Computed values

OH-terminated m-HfO2(-111) (terminal OH: 2.3 nm⁻², bridging OH: 2.3 nm⁻²), C atom (in C9H23HfN3; bonded to 3 H and C; one of 3 alike) of the adsorbed product of the step O-Hf(NEtMe)3* + O → O-Hf(NEtMe)2(NMeCHMe)* + OH (earlier: Hf(NEtMe)4 binds at O-H and loses NEtMe as HNEtMe), coverage 0.76 per nm²
functional: PBEsol ΔSCF on r²SCAN+rVV10 geometries
remark: its lab check passed, but had no case like this; the product may have lower forms
C 1s BE (vs. E_vac of the adsorbate-free surface, one-point calibration to experiment): 289.72 eV

(101) surface of α-cristobalite SiO2 with a single-silanol density of 4.9 nm⁻², C atom (in CH5O3Si; bonded to 3 H and Si) of the adsorbed product of the step O-SiH2Me* + O3 → O-SiHMe(OOOH)* (earlier: SiH3Me binds at O-H and loses H as H2), coverage 0.61 per nm²
functional: r²SCAN ΔSCF on r²SCAN+rVV10 geometries
remark: its lab check passed, but had no case like this; the product may have lower forms
C 1s BE (vs. E_vac of the adsorbate-free surface, one-point calibration to experiment): 289.89 eV

bare, unpassivated (001) surface of the C54 polymorph of TiSi2, C atom (in C5H5; bonded to H and 2 C, and to Ti of the surface; one of 5 alike) of reacted TiCp(NMe2)3 (split into C6H18N3Ti (on Si and Ti) and C5H5 (on Ti)), coverage 0.64 per nm²
functional: RPBE ΔSCF on r²SCAN+rVV10 geometries
remark: its lab check passed, but had no case like this; the thin slab distorts; the surface is metastable, as it has a lower form; other products may be lower
C 1s BE (vs. E_F, one-point calibration to experiment): 284.43 eV

AlN(0001) with 75% F coverage relative to the top-layer Al sites, C atom (bonded to 3 H and In; C-In 2.14 Å) of intact adsorbed InMe3, coverage 1.00 per nm²
functional: PBEsol ΔSCF on r²SCAN+rVV10 geometries
remark: its lab check passed, but had no case like this; the slab has an unscreened polarization field; partly dissociated, with a bond stretched by over 18%; the slab's own field lowers the top's lines by roughly 0.55 eV against the substrate's; at best metastable, as a reacted form is lower; a bond of the surface opens
C 1s BE (vs. E_vac of the adsorbate-free surface, one-point calibration to experiment): 290.85 eV

am-Al2O3 with a surface OH concentration of 7.2 per nm², C atom (bonded to 3 H and C; 5.3 Å above the adsorbate-free surface's top heavy atom; one of 3 alike) of intact adsorbed Zr(NEtMe)4, coverage 0.45 per nm²
functional: HSE06 ΔSCF on r²SCAN+rVV10 geometries
remark: its lab check passed, but had no case like this; one small patch, and a learned potential made the glass; the surface is metastable, as it has a lower form; at best metastable, as a reacted form is lower; a bond of the surface opens
C 1s BE (vs. E_vac of the adsorbate-free surface, one-point calibration to experiment): 290.21 eV

clean Co(0001) surface, C atom (in CO; bonded to O, and to 3 Co of the surface) of reacted COS (split into CO (on Co) and S (on Co)), coverage 1.19 per nm²
functional: PBEsol ΔSCF on r²SCAN+rVV10 geometries
remark: its lab check passed, but had no case like this; other products may be lower
C 1s BE (vs. E_F, one-point calibration to experiment): 285.32 eV

wurtzite ZnO(10-10) face after fluorination to 11.9 F atoms per nm², C atom (bonded to H and 2 C; one of 5 alike) of intact adsorbed aniline, coverage 0.75 per nm²
functional: HSE06 ΔSCF on r²SCAN+rVV10 geometries
remark: its lab check passed, but had no case like this; the surface is metastable, as it has a lower form; a bond of the surface opens
C 1s BE (vs. E_vac of the adsorbate-free surface, one-point calibration to experiment): 290.94 eV

clean NiAl(110), C atom (bonded to H and 2 C; one of 5 alike) of intact adsorbed phenol, coverage 1.08 per nm²
functional: PBEsol ΔSCF on r²SCAN+rVV10 geometries
remark: its lab check passed, but had no case like this
C 1s BE (vs. E_F, one-point calibration to experiment): 284.64 eV

Ge(100)-(2×1), with one OH and one H on each dimer, and every OH on the same side of the row, C atom (in C6H18N3Ti; bonded to 3 H and N; one of 6 alike) of the adsorbed product of the step O-H* + Ti(NMe2)4 → O-Ti(NMe2)3* + HNMe2, coverage 0.78 per nm²
functional: PBEsol ΔSCF on r²SCAN+rVV10 geometries
remark: its lab check passed, but had no case like this; the product may have lower forms
C 1s BE (vs. E_vac of the adsorbate-free surface, one-point calibration to experiment): 289.80 eV

OH-terminated bixbyite Y2O3(111) with a bridging OH density of 3.1 nm⁻², C atom (in C2F3O2; bonded to 3 F and C) of the adsorbed product of the step OH* + CF3COOH → O2CCF3* + H2O, coverage 0.52 per nm²
functional: r²SCAN ΔSCF on r²SCAN+rVV10 geometries
remark: its lab check passed, but had no case like this; the product may have lower forms; less sure, as electrons probably drifted into a level that the hole pulls down
C 1s BE (vs. E_vac of the adsorbate-free surface, one-point calibration to experiment): 297.12 eV

NH2/NH-terminated β-Si3N4(0001) with 6.0 NH2 nm⁻² and 6.0 NH nm⁻², C atom (in a molecule with no bond to the surface; bonded to 3 H and N; one of 8 alike) of intact adsorbed Hf(NMe2)4, coverage 0.67 per nm²
functional: PBEsol ΔSCF on r²SCAN+rVV10 geometries
remark: its lab check passed, but had no case like this
C 1s BE (vs. E_vac of the adsorbate-free surface, one-point calibration to experiment): 290.24 eV

hydroxylated anatase TiO2(001) slab with 4.7 terminally bound OH per nm² of surface, C atom (in C7H18NSi, which has no bond to the surface; bonded to 3 H and Si; C-Si 1.85 Å; one of 2 alike) of reacted trimethyl(pyrrolidino)silane (turned into C7H18NSi (with H from the slab, with no bond to the surface)), coverage 0.78 per nm²
functional: r²SCAN ΔSCF on r²SCAN+rVV10 geometries
remark: its lab check passed, but had no case like this; the real surface's full reconstruction is left out; other products may be lower
C 1s BE (vs. E_vac of the adsorbate-free surface, one-point calibration to experiment): 290.35 eV